Computed values

grain boundary diffusion of Ti along the Σ7 (321)[$\bar{1}$11] symmetric tilt boundary in fcc Ir
functional: r2SCAN meta-GGA
remark: this method missed its lab check
migration energy of the Ti–vacancy pair on Ir sites along [$\bar{1}$11]: 1.55 eV
migration energy of the Ti–vacancy pair on Ir sites along [1$\bar{4}$5]: 1.68 eV

an extra La atom in amorphous SiO2 of low density, charge 0, mean over cells' lowest sites
functional: r²SCAN+rVV10 on r²SCAN geometries
remark: not checked against measurements; the glass is a bond-switching model
E$_{sol}$ (ref. bulk La): 0.23 eV
E$_{sol}$ vs. isolated La atom: -3.98 eV

amorphous In-Ga-Zn oxide (In:Ga:Zn = 1:2:1), O atom (bonded to 2 In and 1 Zn; 3.49 Å from the defect) at an O vacancy (charge 0; the missing O was bonded to 2 In and 1 Ga; nearest metals Zn at 1.5 Å, Ga at 1.8 Å, In at 2.2 Å, In at 2.4 Å and In at 3.7 Å)
functional: r2SCAN meta-GGA
remark: such values missed their lab check; a learned potential made the glass
oxygen-17 quadrupolar coupling C_Q: -3.90 MHz
EFG tensor asymmetry: 0.71

wurtzite AlN (P63mc), Sn on Al's site, charge 0, spin 1/2, about Cs symmetry
functional: HSE06 hybrid DFT
remark: this charge is never the stable one
combined contribution of all aluminum atoms to the net spin magnetisation: 0.14 electrons
combined contribution of all nitrogen atoms to the net spin magnetisation: 0.59 electrons
combined contribution of all tin atoms to the net spin magnetisation: 0.26 electrons

gaseous MgF(NH2), name: amidofluoromagnesium
functional: binary-encounter-Bethe (BEB) theory on G0W0 levels//ωB97X-D3(BJ)
remark: not checked against measurements
incident electron energy at maximum ionization cross section: 80 eV

Hf$_2$Si$_2$O$_5$N$_2$ with an amorphous structure, reaction Si-N + H2 → Si-H + H-N of one molecule with one Si-N bond, at one 1.74 Å bond picked as typical, with the attacked Si bonded to 1 O and 3 N, and the leaving N to 2 Si and 1 Hf at angles of 91° and 138° to the bond
functional: PBE0-D3(BJ) on r²SCAN+rVV10 geometries
remark: a learned potential made the glass
calculated supercell bandgap at the Γ point prior to insertion of the molecule: 4.85 eV
calculated band gap E$_g$ of the simulation cell (Γ point, pre-reactive complex): 4.90 eV

the first transition state in the aqueous cleavage of the In-As bond of In(OH)2(H2O)-AsH2 (a cluster model of InAs) by OH⁻, 6 further explicit waters, etchant at 1 mol/L, hydrolysis; at this point: In-As breaks
functional: B3LYP-D4/C-PCM
r(In–As_leaving): 3.604 Å
imaginary frequency (absolute value): 70 1/cm

hexagonal NbN (niobium nitride) (P$\bar{6}$m2), In impurity, rich limits from the elemental reference phases or the onset of spontaneous vacancy formation, neglecting secondary compound phases
functional: optB86b-vdW on r²SCAN geometries
remark: not checked against measurements
equilibrium interstitial diffusion activation energy Q in the Nb-rich limit, measured from its lowest-energy site: 11.53 eV
equilibrium interstitial diffusion activation energy Q in the N-rich limit, measured from its lowest-energy site: 14.20 eV